Simulation summary

Within hybrid DFT (HSE06), Rb2LiRhBr6 in P-3m1 (+1% uniaxial strain along [11-20]) is found to have a computed minimum vertical band gap of 2.835 eV.
Within hybrid DFT (HSE06), ordered Cd0.75Hg0.25TlCl in I-42m, No. 121 (biaxial ε_∥ = +1.2%, (001) plane) is found to have a computed band gap of 0.00 eV.
Ag3LiNa2C6 in R32, No. 155 was studied in DFT (r2SCAN), where its computed band gap equals 2.26 eV.
PtAgCaGe2 in I-4m2, No. 119 was studied in DFT (PBEsol), where its calculated density equals 8.457 g/cm3, its mean nearest-neighbour (NN) spacing equals 2.662 Å, its lattice constant a equals 4.333 Å, its unit-cell parameter c equals 10.21 Å and its average nearest-neighbor distance at the 4-coordinate Ag site equals 2.537 Å.
VTiGe in P-62m, No. 189 was studied in WC, where its magnetization M equals 0.26 μB/atom.
L12 TiIr3 in Pm-3m (+2% biaxial strain in the (001) plane) was studied in DFT (r2SCAN) (remark: without LO-TO splitting), where its maximum zone-center phonon frequency (no LO-TO splitting) equals 203 cm⁻¹.
Within hybrid DFT (HSE06), Zn2CuGe in P63/mmc, No. 194 is found to have a computed band gap of 0.00 eV.
InCuSc2 in P4/mmm, No. 123 (in the Sc2AuIn lattice) was studied in DFT (r2SCAN), where its mean nearest-neighbour (NN) spacing equals 2.940 Å and its average nearest-neighbor distance at the 8-coordinate Cu site equals 2.862 Å.
PtHf2Se2S2Te2 in Cm, No. 8 was studied in rVV10, where its ΔH_f equals -0.89 eV/atom.
MgBa3O4 in Pmmm, No. 47 was studied in DFT (PBEsol), where its m_h* (harmonic average over directions) equals 0.824 m0.
Within r²SCAN+D3(BJ)-ATM, Be3Cd3S2Se4 in P3m1, No. 156 is found to have a m_h* (harmonic average over directions) of 0.522 m0.
Within DFT (PBEsol), ordered Zn0.4Cd0.6S0.2Se0.8 in Imm2, No. 44 (biaxial ε_∥ = +1.5%, (001) plane) is found to have a cell volume per atom of 25.2 Å^3/atom.
Within DFT (PBEsol), BaSrLaRuO6 in R3 (-1.5% uniaxial strain along [11-20]) (remark: not the ground state) is found to have a lowest zone-center optical phonon frequency (negative if imaginary) of 67.22 cm⁻¹.
marcasite FeS2 in Pnnm (+1.5% biaxial strain in the (001) plane, other dimensions held) was studied in DFT (r2SCAN), where its E(ε) − E(0) equals 6.996 meV per atom and its avg. in-plane stress (+ = tension) equals 5.589 GPa.
Within DFT (r2SCAN), AlNbO4 (aluminum niobate) in P2/c, No. 13 (biaxially strained by +2% in the (100) plane, cell otherwise fixed) (remark: without LO-TO splitting) is found to have a maximum zone-center phonon frequency (no LO-TO splitting) of 811 cm⁻¹.
Al2Ga4As3P3 in P3m1, No. 156 was studied in DFT (PBEsol), where its ΔH_f equals -0.38 eV/atom.
ordered AlSnSe0.5S1.5 in Fmm2, No. 42 was studied in revTPSS, where its density of states N(E) averaged over approximately E_F ± 0.4 eV equals 0.283 states/eV per atom.
Within rVV10, BiSc3SeTe5 in Cm, No. 8 (biaxial ε_∥ = +1%, (100) plane) is found to have a cell volume per atom of 31.4 Å^3/atom.
Within DFT (PBEsol), MnSiO3 (manganese metasilicate) in R-3, No. 148 (biaxial ε_∥ = +1.6%, (0001) plane) is found to have a maximum spin magnetic moment on a single atom of 4.129 Bohr magnetons, an E(ε) − E(0) of 6.409 meV per atom and an avg. in-plane stress (+ = tension) of 6.747 GPa.
Cu3Au-type SnNi3 (biaxially strained by +3% in the (001) plane, cell otherwise fixed) was studied in PET-MAD-S 1.6 (machine-learned potential) (remark: without LO-TO splitting), where its maximum zone-center phonon frequency (no LO-TO splitting) equals 222 cm⁻¹.
Within HSE06+D3(BJ), I8BrCl3 in P1, No. 1 (biaxially strained by -2.25% in the (100) plane, cell otherwise fixed) is found to have a computed band gap of 2.32 eV.
Within hybrid DFT (HSE06), GaK2O2F in P-3m1, No. 164 is found to have a computed band gap of 4.81 eV.
Within DFT (r2SCAN), InAgPtPd in I4/mmm, No. 139 is found to have a cell volume per atom of 16.8 Å^3/atom.
Ca2LaTaO6 in R-3 was studied in DFT (PBEsol) (remark: without LO-TO splitting), where its maximum zone-center phonon frequency (no LO-TO splitting) equals 752 cm⁻¹.
Ba3As2O8 in R-3m, No. 166 (in the Ba3Ta2O8 lattice) was studied in DFT (PBEsol), where its lowest zone-center optical phonon frequency (negative if imaginary) equals 18.00 cm⁻¹, its average ε_∞ equals 3.451, its polarization-averaged long-wavelength refractive index equals 1.858 and its n_e − n_o equals 0.023.
CoTiGe in P-62m, No. 189 (-3.6% [11-20] uniaxial strain, lateral dimensions fixed) was studied in DFT (PBEsol), where its magnetization M equals 0.00 μB/atom.
Within PET-MAD-S 1.6+D3(BJ) (machine-learned potential), GaAlIn4P2As4 in Cm, No. 8 is found to have a cell volume per atom of 25.3 Å^3/atom.
Fe4Co2Al3Si3 in Imm2 was studied in DFT-LDA (remark: doubtful: it includes the strain energy of another functional's geometry), where its ΔH_f equals -0.58 eV/atom.
Within DFT (PBEsol), Tl3LiFr2Cl6 in Amm2, No. 38 is found to have a cell volume per atom of 35.8 Å^3/atom.
CrAu2O2 in P-3m1, No. 164 (biaxial ε_∥ = -1%, (0001) plane) was studied in WC (remark: doubtful), where its density of states N(E) averaged over approximately E_F ± 0.2 eV equals 0.497 states/eV per atom.
Within DFT (PBEsol), WTi in Amm2, No. 38 is found to have an intrinsic resistivity at 300 K of 31.0 μΩ cm.
BiNaK2 in F-43m, No. 216 was studied in PET-OMat-S (machine-learned potential) (remark: without LO-TO splitting), where its maximum zone-center phonon frequency (no LO-TO splitting) equals 119 cm⁻¹.